Computed values

With PBEsol on r2SCAN geometries, we obtain for vacancy-mediated Mg diffusion on the Ti sublattice in Ti2CN (I41/amd, tetragonal) (an ordered alloy) (remark: the same calculation in r2SCAN missed its lab check) a Q at fixed vacancy concentration of 4.57 eV.